Al2O3 on the As-terminated In0.5Ga0.5As(001) surface, Al atom (bonded to 1 F at 1.70 Å and 4 O at 1.82 to 2.03 Å; bonded to the added F; 2.3 Å into the amorphous Al2O3 from the interface) at an As dangling bond (backed by one As, one Ga and one In) with added F (charge -2; at the interface) in a stack | r2SCAN ΔSCF on HSE06 geometries (remark: atoms' shifts narrowly missed their lab check; one small model of the interface; the alloy is an ordered stand-in; the passivant doesn't stay bonded at the defect; the defect has rebonded away from its first site; the frozen core made Al's shifts 12% off in test molecules) | ΔBE(Al 2p) vs. the interior mean of defect-free amorphous Al2O3: -1.10 eV